Calculated properties

O vacancy decorated with NH near the interface of amorphous HfO2 on amorphous InGa3Zn2O8, 0.2 Å from interface 1 on the amorphous HfO2 side
functional: HSE06 hybrid DFT
remark: one site in one model; the passivant doesn't stay bonded at the defect; this method missed its lab check
isotropic 14N hyperfine parameter at the most spin-polarized atom in charge state +5: 19.7 MHz

single iron adatom at the B-type step edge, with its triangular microfacet, on ruthenium (0001)
functional: RPBE
step-foot site energy referenced to the terrace: -0.525 eV

amorphous oxide of Ga and Zn in the atomic ratio 1:5, Zn atom (bonded to 4 O; 3.87 Å from the defect) at interstitial H (charge -1; as a hydroxyl; nearest metals Zn at 2.3 Å, Zn at 2.3 Å, Zn at 2.4 Å, Zn at 2.4 Å and Zn at 2.5 Å)
functional: r2SCAN meta-GGA
remark: not checked against measurements; a learned potential made the glass; it may ionize in a larger cell; metals trap two of the electrons, and in HSE06 such forms are almost never as stable as charge +1; includes a lasting rearrangement of the glass; without the cell's charged background, about 0.2 eV higher per unit of positive charge; with the core hole its sign may differ
initial-state zinc 1s core-electron binding energy minus its mean value in the film without defects: 0.13 eV
initial-state zinc 1s core-electron binding energy minus that of the same atom without the defect: 0.13 eV

second transition state in the aqueous cleavage of the Si-O bond of Si(OH)3-OB(OH)2 (a cluster model of borosilicate glass) by OH⁻ with N(CH3)4⁺, 3 further explicit waters, etchant at 1 mol/L, its parts already together, associative path; at this point: Si-O breaks
functional: B3LYP-D4/C-PCM
Si–O(leaving group) distance: 2.256 Å
absolute value of the imaginary frequency: 168 1/cm

amorphous oxide of In and Zn in the atomic ratio 2:1, O atom (of those within 4 Å) whose 1s level changes most at interstitial H (charge -1)
functional: LAK ΔSCF on r2SCAN geometries
remark: not checked against measurements; a learned potential made the glass; without the cell's charged background, about 0.2 eV higher per unit of positive charge; some sites may ionize in a larger cell; some sites aren't minima in HSE06; some sites include a lasting rearrangement of the glass; most sites probably have a lower form
O 1s ⟨ΔEb⟩ over 33 sites (zero at the mean O binding energy of the film without defects): -0.33 eV
minimum ΔEB(O 1s) over 33 sites, referenced to the mean for O in the defect-free film: -1.11 eV
O 1s core-level binding energy shift relative to the O average in the defect-free film (maximum over 33 sites): 0.41 eV
average O 1s binding energy of the 4 sites bonded to 2 In and 1 Zn minus the average for O in the defect-free film: -0.52 eV
average O 1s binding energy of the 4 sites bonded to 2 In and 2 Zn minus the average for O in the defect-free film: -0.20 eV
mean O 1s binding energy of the 6 sites bound to 3 In minus that of all O atoms in the defect-free film: -0.63 eV

Ge(100)-(2×1), with one OH and one H on each dimer, and every OH on the same side of the row, Si atom (in Cl5Si2; bonded to 3 Cl and Si) of the adsorbed product of the step O-H* + Si2Cl6 → O-Si(SiCl3)Cl2* + HCl (SiCl3 = trichlorosilyl), coverage 0.78 per nm²
functional: HSE06 ΔSCF on r2SCAN+rVV10 geometries
remark: its lab check passed, but had no case like this; the product may have lower forms
BE(Si 2p3/2) relative to E_vac of the surface prior to adsorption (single-line experimental calibration): 108.01 eV

the aqueous cleavage of the Si-O bond of Si(CH2OH)(OH)2-OSiH3 (a cluster model of a low-k film or a silane's monolayer) by water (helped by H3PO4), 3 further explicit waters, etchant at 1 mol/L, associative path
functional: ωB97M-V/SMD//B3LYP-D4
remark: this method missed its lab check; the change with temperature is unreliable
activation free energy at 80 °C (largest rise from the reactants or any earlier minimum): 89.0 kJ/mol
log10 of the reaction rate per bond in 1/s from the Eyring equation at 80 °C with 1 M etchant: -0.3
activation free energy at 160 °C (largest rise from the reactants or any earlier minimum): 107.7 kJ/mol
log10 of the reaction rate per bond in 1/s from the Eyring equation at 160 °C with 1 M etchant: 0.0

hydroxylated α-cristobalite SiO2(101) (single silanols, 4.9 OH/nm²), band of the Si-O stretch of OH bonded to Si (mixed with the motion of the slab's own bonds; bend of OH bonded to Si; the higher in wavenumber of 2 such; 6 modes per cell) at the reacting site after the step O-H* + MoOCl4 → O-MoOCl3* + HCl, cell area 1.6 nm²
functional: r2SCAN+rVV10
remark: such values missed their lab check in r2SCAN+rVV10; the product may have lower forms
harmonic wavenumber of the lowest mode in the band: 938 1/cm
highest harmonic frequency in the band: 989 1/cm
harmonic vibrational frequency for an electric field normal to the surface: 978 1/cm
IR frequency in the harmonic approximation, with the E-field along the surface: 964 1/cm

ZrO2 (monoclinic, (010) orientation) between TiN(001) electrode layers, N atom (bonded to 5 Ti at 2.05 to 2.15 Å and 1 Al at 2.32 Å; bonded to the added Al; in the electrode's outer plane) at Al on Zr's site (2.4 Å into the monoclinic ZrO2(010) from the electrode's outer plane) in a stack
functional: r2SCAN ΔSCF
remark: atoms' shifts narrowly missed their lab check; one small model of the interface; the stack has a lower, rebuilt form; includes a wider rearrangement of the stack; the stack's own moments are left out
ΔEB(N 1s) relative to the same atom in the defect-free system: -0.20 eV

cubic indium sesquioxide, rhodium at the indium position (RhIn), charge +2, spin 1, on the In site with 6 O at a mean 2.18 Å, about Ci symmetry
functional: DD-PBE0 on HSE06 geometries
summed spin population Σρ(In): 0.02 electrons
summed spin population Σρ(O): 0.80 electrons
summed spin population Σρ(Rh): 1.19 electrons

the reaction SiH3CH3* → CH3* + SiH3* on Si-terminated tetragonal WSi2(112) precovered with 18.5 W per nm², 1.24 nm² cell
functional: rev-vdW-DF2
remark: this method missed its lab check on clean surfaces' barriers; the layer is metastable; only an estimate, as no saddle converged; further bonds break past the saddle
saddle-point energy with respect to the gaseous reactant: -2.80 eV

wurtzite AlN (P63mc), Ge on Al's site next to Li on Al's site, charge 0, spin 1/2, about Cs symmetry, nucleus: Al with 4 N at 1.87 to 1.90 Å, 1.89 Å from the atom with the most spin
functional: DD-PBE0 on HSE06 geometries
remark: the isotropic part lacks core polarization
²⁷Al Fermi contact coupling A_iso: -27.2 MHz
b(²⁷Al) = (A∥ − A_iso)/2: 1.10 MHz

Ga(OH)2(H2O)-SbH2 + H2O2 reaction in water (Ga–Sb bond oxidation, cluster model of GaSb), reactants plus 3 explicit H2O, etchant conc. 1 M, multistep oxidative route
functional: r2SCAN-D4/SMD//B3LYP-D4
remark: this method missed its lab check; includes the metal's uptake of water; the metal may hold too few waters
Gibbs energy of the first transition state relative to the separated reactants (Ga-O forms, Ga-O breaks and 3 H transfers, 25 °C): 21.6 kJ/mol

amorphous InGaZnO_x (In/Ga/Zn molar ratio 5/1/3), O atom (bonded to 2 In and 2 Zn; 2.40 Å from the defect) at an O vacancy (charge +2; the missing O was bonded to 3 In and 1 Zn; nearest metals Zn at 2.2 Å, In at 2.4 Å, In at 2.5 Å, In at 2.6 Å and In at 3.0 Å)
functional: LAK on r2SCAN geometries
remark: such values missed their lab check; a learned potential made the glass
¹⁷O quadrupolar coupling constant C_Q: -1.71 MHz

titanium disilicide (Fddd, #70), antimony atoms randomly occupying silicon lattice sites, c = 2.9/100 per lattice site, or 4% relative to Si sites only, static ions, directional average
functional: r2SCAN + Kubo-Greenwood on PBEsol geometries
remark: the extrapolation to zero broadening is over 20% unsure; may be somewhat high, as the method gives the perfect crystal a resistivity too
ρ_res: 4.6 μΩ-cm
residual electrical resistivity normalized by defect concentration: 1.6 μΩ cm per % of sites

clean wurtzite ZnO(10-10) surface, etch step *OH + *OH → *O + H2O(g) (H2O forming from OH and a neighbouring OH; once the site has reacted with 2 HF), 1.34 nm² surface cell
functional: r2SCAN+rVV10
remark: not checked against measurements; other bonds change too; the initial surface may have a lower form
reaction energy (to the separated products, at the best site found): 1.62 eV

one C atom on free-standing monolayer h-BN with a Stone–Wales defect, relaxed defect with distinct sides, one designated upper
functional: r2SCAN+rVV10
remark: not checked against measurements; the atom heals the defect
further energy gain over its best ordinary site (at a site where it displaces an atom of the sheet, at coarser settings): 0.42 eV

4H-SiC(0001) with a single hydrogen atom chemisorbed on each first-layer Si atom, etch step (*C)Si(OH)3 + H2O(g) + H2O(g) → *CH + H2O(g) + Si(OH)4(g) (H2O breaking the last Si-C back bond, with a second H2O as the proton's relay; once the site has reacted with 2 H2O), 0.98 nm² surface cell
functional: r2SCAN+rVV10
remark: on the hexagonally stacked one of this polytype's two terraces
HOMO level of the slab before the etch step (E_vac = 0): -5.64 eV
position of the slab's lowest empty level prior to reaction, with the vacuum level set to zero: -2.83 eV

aqueous-phase oxidation of Si(OH)3-SiH2F (a model cluster for silicon) by HO2⁻ at the Si-Si bond, reactants plus 3 explicit H2O, etchant conc. 1 M, multistep oxidative route
functional: r2SCAN-D4/SMD//B3LYP-D4
remark: this method missed its lab check; the change with temperature is unreliable
log10 of the reaction rate per bond in 1/s from the Eyring equation at 80 °C with 1 M etchant: 12.0

dysprosium(III) oxide (Ia-3, #206), silicon interstitial defect (Si_i), best-case growth conditions for incorporation, μ_Si = 0 eV with the elemental standard state as zero
functional: r2SCAN with HSE06 band edges
remark: a lower state may be missing; the guest's 4f shell is frozen; not checked against measurements
defect formation energy of the +1 charge state for EF at the valence band edge: 0.47 eV

amorphous InGaZnO_x (In/Ga/Zn molar ratio 5/1/6), In atom (bonded to 6 O; 3.90 Å from the defect) at an O vacancy (charge +2; the missing O was bonded to 1 In and 2 Zn; nearest metals In at 2.2 Å, Zn at 2.7 Å, Zn at 2.8 Å, Zn at 2.8 Å and Zn at 3.0 Å)
functional: HSE06 on r2SCAN geometries
remark: such values missed their lab check, which had only other elements; a learned potential made the glass; includes a lasting rearrangement of the glass
quadrupole coupling constant C_Q of ¹¹⁵In: 90 MHz

subsurface interstitial F under the W(110) surface, the most weakly bound atom of an adsorbed layer of 10.5 F atoms/nm² (6 per cell), with the others left on the surface, most stable site up to 2.15 Å deep
functional: RPBE on rescaled rev-vdW-DF2 geometries
remark: the same calculation in rev-vdW-DF2 missed its lab check on pure metals
ΔE vs. F(ads): 5.20 eV

amorphous InGaZnO_x (In/Ga/Zn molar ratio 3/2/1), Ga atom (bonded to 4 O; 3.28 Å from the defect) at an O vacancy (charge 0; the missing O was bonded to 4 In; nearest metals In at 1.7 Å, In at 2.1 Å, In at 2.1 Å, In at 2.3 Å and Ga at 3.3 Å)
functional: r2SCAN meta-GGA
remark: such values missed their lab check; a learned potential made the glass
C_Q(⁷¹Ga): -17.6 MHz
EFG asymmetry parameter η: 0.71

polar orthorhombic (Pca21) Hf0.5Zr0.5O2, (011) film at -1% biaxial strain, one quasi-random Hf16Zr16O64 cell, uniform polarization reversal with the polar and spacer layers swapping roles
functional: DFT-LDA
remark: not checked against measurements
activation barrier for ferroelectric switching: 54.0 meV per formula unit
spontaneous polarization Ps (half the switched charge along c): 58.3 μC/cm2

amorphous oxide of In and Ga in the atomic ratio 1:1, O atom (of a hydroxyl; neighbours Ga at 1.98 Å (which has 5 O), In at 2.03 Å (4 O); H at 0.990 Å; 0.99 Å from the defect) at interstitial H (charge +1; as a hydroxyl; nearest metals In at 2.4 Å, Ga at 2.4 Å, Ga at 2.5 Å, In at 2.6 Å and In at 3.8 Å)
functional: r2SCAN meta-GGA
remark: such values missed their lab check; a learned potential made the glass
¹⁷O quadrupolar coupling constant C_Q: 6.59 MHz
EFG asymmetry parameter η: 0.30

ZrC (Fm-3m), dissolved Ti, rich limits set by the pure elements or spontaneous vacancies, ignoring other compounds
functional: r2SCAN meta-GGA
remark: not checked against measurements
activation energy for interstitial diffusion at equilibrium under Zr-rich conditions, referenced to the most stable site: 8.12 eV
activation energy for interstitial diffusion at equilibrium under C-rich conditions, referenced to the most stable site: 9.27 eV

a shorted capacitor of polar (Pca21) Hf0.5Zr0.5O2 (001) between Mo(110) electrodes, 8 cation planes thick, ordered alloy, bcc Mo strained to fit the film, abrupt single-domain model, polarization counted from cubic fluorite, polarized from bottom to top, with one added O atom in the bottom electrode, one per 79 Å², neutral cell, planes counted from the interface that the polarization points away from
functional: r2SCAN+rVV10
remark: not checked against measurements
defect-induced band shift in cation layer 1 with respect to the Fermi level: -0.08 eV
defect-induced band shift in cation layer 2 with respect to the Fermi level: -0.23 eV
defect-induced band shift in cation layer 3 with respect to the Fermi level: -0.19 eV
defect-induced band shift in cation layer 4 with respect to the Fermi level: -0.14 eV
defect-induced band shift in cation layer 5 with respect to the Fermi level: -0.11 eV
defect-induced band shift in cation layer 6 with respect to the Fermi level: -0.08 eV

α-tellurium dioxide, phosphorus at the oxygen position (PO)
functional: r2SCAN with HSE06 band edges
remark: an unsure finite-size correction; the host's gap may be too narrow; the carriers probably lie mostly on the host's atoms; this method missed its lab check
trap level Et − Ev (3+/5+): 1.89 eV
trap depth Ec − Et (3+/5+): 2.28 eV

Ta2AlC (P63/mmc, #194), vacancy-mediated migration of iron, on the Al sublattice, in a pair with one Al vacancy
functional: optB86b-vdW on r2SCAN geometries
remark: not checked against measurements; activation energies built on it missed their lab check
in-plane migration barrier, (001) plane: 0.79 eV
highest saddle-point energy for solute jumps, relative to the most stable solute–vacancy pair: 0.79 eV

F in-diffusion at Si/Ti-terminated Ti5Si3(0001), F coverage 2.1 atoms/nm², from the most stable surface site to the most stable subsurface site up to 2.15 Å deep
functional: RPBE on rescaled rev-vdW-DF2 geometries
remark: not checked against measurements; not fully relaxed
overall classical barrier height (ZPE excluded): 2.03 eV

BaZrO3 in the perovskite structure with 1 vacant Ba site and 1 vacant O site for every 8 formula units, most stable configuration found, relaxed to zero stress, Amm2, apc ≤ bpc ≤ cpc
functional: r2SCAN+rVV10
remark: not checked against measurements; includes local shifts around the defects
average Zr polar off-centering along a: 0.021 Å
b component of the average Zr polar displacement: 0.021 Å
average polar displacement of Zr along c: 0.000 Å
ionic contribution to the polarization based on formal charges: 4.7 μC/cm2

HfSiO4 (I41/amd), Y on Hf's site next to Y on Hf's site, charge 0, spin 1, about C2h symmetry, nucleus: O with 1 Si at 1.60 Å and 2 Hf at 2.13 to 2.29 Å, 2.67 Å from the atom with the most spin, mean of 4 alike
functional: PBEsol on HSE06 geometries
isotropic ¹⁷O hyperfine constant A_iso: -0.74 MHz
A_dip(¹⁷O) (A∥ = A_iso + 2A_dip): -4.61 MHz
net spin within the atom's Voronoi cell: 0.057 electrons